Q: What does GFN1-xTB (tight binding) give for tungsten titanium tin sulfide (WTi2SnS8) (C2/m)?
A: The density of states within about 0.4 eV of the Fermi level is 0.743 states/eV per atom.

Task: estimate the TM result for a Vac(Al)^{0} center (next to 9 Al and 2 Co) in intermetallic FeCoAl12 (Amm2) (periodic cell with 28 atoms).
Answer: density of states within about 0.4 eV of the Fermi level 0.334 states/eV per atom

Q: What does LDA give for a Mg(Sb) center in As2BiSb (R3m) (1 in every 7 substituted)?
A: The density of states within about 0.4 eV of the Fermi level is 0.197 states/eV per atom.

Task: estimate the MS-B86bl result for a Rh(Co)^{0} center in intermetallic RhCoAl2 (Fm-3m) (periodic cell with 32 atoms) (remark: doubtful).
Answer: density of states within about 0.4 eV of the Fermi level 0.365 states/eV per atom

Q: What does LDA give for Co4NbSi4TaTi2 (Pmm2)?
A: The density of states within about 0.4 eV of the Fermi level is 0.883 states/eV per atom.

Task: estimate the LDA result for ytterbium cadmium sulfide (Yb2CdS4) (I41/amd).
Answer: density of states within about 0.4 eV of the Fermi level 0.007 states/eV per atom

Q: What does MS-PBEl give for an As(Sn) center in intermetallic CaPtSn (P31m) (1 in every 9 substituted)?
A: The density of states within about 0.4 eV of the Fermi level is 0.456 states/eV per atom.

Task: estimate the GGA-PBEsol result for an Ir(Sn)^{0} center in strontium iridium tin nitride (Sr5IrSnN2) (P4/mmm) (periodic cell with 36 atoms) (remark: not the ground state).
Answer: density of states within about 0.4 eV of the Fermi level 0.661 states/eV per atom, spin polarisation near the Fermi level -0.39 %, net spin moment of the cell 6.338 μB and largest spin moment on one atom 0.555 μB

Q: What does rMS-RPBEl give for C3Hf4N4Ti3 (R3m)?
A: The density of states within about 0.4 eV of the Fermi level is 0.300 states/eV per atom.

Task: estimate the r²SCAN+rVV10 result for a Br(Se) center (next to 3 Cr and 1 Mn) in silver chromium manganese selenide (AgCr4MnSe8) (I-4m2) (1 in every 16 substituted).
Answer: density of states within about 0.4 eV of the Fermi level 0.194 states/eV per atom, spin polarisation near the Fermi level 75.97 %, net spin moment of the cell 33 μB and largest spin moment on one atom 4.374 μB

Task: estimate the r²SCAN result for a neutral P interstitial in La8AsP3Te4 (R-3m) (32-atom cell).
Answer: density of states within about 0.4 eV of the Fermi level 0.402 states/eV per atom

Task: estimate the HSE result for Pt4CoNi3Ga4 (P-1).
Answer: density of states within about 0.4 eV of the Fermi level 0.250 states/eV per atom, spin polarisation near the Fermi level -0.89 % and largest spin moment on one atom 2.218 μB

Task: estimate the HSE12s result for a neutral H interstitial in Y2ZnIn (Fm-3m) (32-atom cell).
Answer: density of states within about 0.4 eV of the Fermi level 0.510 states/eV per atom

Task: estimate the N12 result for Ti3NbRu3Co (Amm2).
Answer: density of states within about 0.4 eV of the Fermi level 0.715 states/eV per atom, spin polarisation near the Fermi level 13.25 % and largest spin moment on one atom 1.096 μB

Task: estimate the MS-B86bl result for Co2AlSi2 (P-3m1).
Answer: density of states within about 0.4 eV of the Fermi level 0.342 states/eV per atom

Task: estimate the HSE12 result for a Zn(Al)^{0} center (next to 6 Al and 6 Zn) in intermetallic Zn2Al3 (P-3m1) (periodic cell with 35 atoms).
Answer: density of states within about 0.4 eV of the Fermi level 0.310 states/eV per atom